First-principles data

Sc2SeTe2, neutral Te vacancy (V_Te) in a sheet, simulation box of 35 atoms / PBE (remark: doubtful) / net spin magnetic moment per cell: 0.498 μ_B / maximum atom-resolved spin moment: 0.051 μ_B
kyanite (Al2SiO5) (P-1), neutral Si vacancy (site 1 of 2), 32-atom cell / LDA / net spin magnetic moment per cell: 4 μ_B
calcium zinc nitride Ca2ZnN2 (I4/mmm), neutral Zn vacancy (V_Zn), simulation box of 25 atoms / LDA (remark: doubtful: the moment doesn't fit the electron count, so bands are partly filled on this k-mesh) / net spin magnetic moment per cell: 1.469 μ_B / maximum atom-resolved spin moment: 0.620 μ_B
pyrophanite (MnTiO3) (R-3), vanadium replacing Ti, 1 out of 8 / PBEsol / net spin magnetic moment per cell: 1 μ_B / maximum atom-resolved spin moment: 3.812 μ_B
Al2PAs (Pm), Te replacing As (Te_As) (site 2 of 3), 1 out of 6 / PBE (remark: doubtful) / net spin magnetic moment per cell: 0.261 μ_B / maximum atom-resolved spin moment: 0.004 μ_B
InAl5N6 (P3m1), Si substituting for N (site 6 of 6), 1 in 24 / PBEsol (remark: doubtful) / net spin magnetic moment per cell: 0.125 μ_B / maximum atom-resolved spin moment: 0.020 μ_B
Mg3VN3 (Cmcm), S substituting for N (5-fold site), 1 in 12 / PBE / net spin magnetic moment per cell: 0.975 μ_B / maximum atom-resolved spin moment: 0.907 μ_B
cadmium mercury sulfide Cd2HgS3 (I-4m2), Cu replacing Hg (Cu_Hg), 1 out of 5 / LDA (remark: doubtful) / net spin magnetic moment per cell: 0.129 μ_B / maximum atom-resolved spin moment: 0.037 μ_B
Li2GeO3 (Cmc2_1), N replacing O (N_O) (4-fold site), 1 out of 18 / PW91 / net spin magnetic moment per cell: 1 μ_B / maximum atom-resolved spin moment: 0.747 μ_B
GeSiO4 (C2), N replacing O (N_O) (site 2 of 5), 6.25% N doping / PBE / net spin magnetic moment per cell: 1 μ_B / maximum atom-resolved spin moment: 0.278 μ_B
SnHf2SiO8 (Pmmm), Bi replacing Hf (Bi_Hf) (site 2 of 2), 1 out of 6 / r2SCAN (remark: doubtful) / net spin magnetic moment per cell: 0.333 μ_B / maximum atom-resolved spin moment: 0.055 μ_B
Bi2O2Se (I4/mmm), Sb replacing Se (Sb_Se), 1 out of 5 / WC (remark: doubtful: the moment doesn't fit the electron count, so bands are partly filled on this k-mesh) / net spin magnetic moment per cell: 0.804 μ_B / maximum atom-resolved spin moment: 0.184 μ_B
Si2CSn (R3m), neutral Sn vacancy, 28-atom cell / LDA (remark: doubtful: the moment doesn't fit the electron count, so bands are partly filled on this k-mesh) / net spin magnetic moment per cell: 0.566 μ_B / maximum atom-resolved spin moment: 0.053 μ_B
tantalum oxide Ta2O5 (Pmmn), N replacing O (N_O) (site 2 of 3), 10% N doping / r²SCAN+rVV10 / net spin magnetic moment per cell: 1 μ_B / maximum atom-resolved spin moment: 0.662 μ_B
trigonal Se (P3221), Sb substituting for Se, under +1.6% of biaxial strain in the (0001) plane, 3.7% Sb / HSEsol / net spin magnetic moment per cell: 1 μ_B / maximum atom-resolved spin moment: 0.035 μ_B
barium zirconium titanium oxide Ba2ZrTiO6 (P4mm), N replacing O (N_O) (next to 1 Ti), 1 out of 24 / r2SCAN / net spin magnetic moment per cell: 1 μ_B / maximum atom-resolved spin moment: 0.580 μ_B